First-principles data

NbSrB₄ [P6/mmm, hexagonal]
functional: HSE03
calculated bandgap energy: 0.00 eV

TiW3S7Te [P3m1]
functional: r2SCAN
N(E) within ~0.4 eV of EF: 0.166 states/eV per atom